Computed values

Crystal  Case  Method  Remark  Result
Si(111), with one OH on each top Si atom  etch step (*Si)3Si(OH) + HBr(g) → (*Si)3SiBr + H2O(g) (HBr replacing OH), 1.15 nm² cell  transition-state theory on rev-vdW-DF2//r²SCAN+rVV10  r2SCAN+rVV10 missed its lab check on barriers; a higher saddle may lie on the way; the saddle covers only a later part of the step  log10(r/s⁻¹) for barrier crossing per vacant site from the gas at 1 Torr and 25 °C 1.9; log10(r/s⁻¹) for barrier crossing per vacant site from the gas at 1 Torr and 250 °C 1.7; log10(r/s⁻¹) for barrier crossing per vacant site from the gas at 1 Torr and 600 °C 1.5; log10 of the first-order rate constant (s⁻¹) for crossing the barrier from the path's starting structure at 25 °C 3.3; log10 of the first-order rate constant (s⁻¹) for crossing the barrier from the path's starting structure at 250 °C 7.2; log10 of the first-order rate constant (s⁻¹) for crossing the barrier from the path's starting structure at 600 °C 9.3
amorphous SiO2 with 4.1 OH/nm²  reaction O-Si(SiCl3)Cl2* + H2O → O-Si(SiCl3)Cl(OH)* + HCl (co-reactant's ligand exchange; following O-H* + Si2Cl6 → O-Si(SiCl3)Cl2* + HCl; the grafted Si is bonded to one O of the surface; SiCl3 = trichlorosilyl), 1.45 nm² supercell  transition-state theory on rev-vdW-DF2//r²SCAN+rVV10  r2SCAN+rVV10 missed its lab check on barriers; a higher saddle may lie on the way; one patch of a glass that a learned potential made  log10(rate/s⁻¹) per free site from the gas at 1 Torr, 100 °C -0.3; log10(rate/s⁻¹) per free site from the gas at 1 Torr, 200 °C -0.1; log10(rate/s⁻¹) per free site from the gas at 1 Torr, 300 °C 0.1; log10(rate/s⁻¹) per free site from the gas at 1 Torr, 400 °C 0.2; log10 of the rate constant in s⁻¹ from the adsorbed state at 100 °C 4.3; log10 of the rate constant in s⁻¹ from the adsorbed state at 200 °C 5.7
otherwise H-covered Si(001) with a (2×1) reconstruction  reaction GeCl4(g) → GeCl3* + Cl* (dissociative adsorption; GeCl3 goes to the Ge atom and Cl to the Si atom) at the two atoms of one dimer (bare Si and bare Ge), 2.36 nm² supercell  transition-state theory on RPBE//r²SCAN+rVV10  r2SCAN+rVV10 missed its lab check on barriers  log10(rate/s⁻¹) per free site from the gas at 1 Torr, 400 °C -1.8; log10(rate/s⁻¹) per free site from the gas at 1 Torr, 600 °C -0.9; log10(rate/s⁻¹) per free site from the gas at 1 Torr, 800 °C -0.3; log10(rate/s⁻¹) per free site from the gas at 1 Torr, 1000 °C 0.1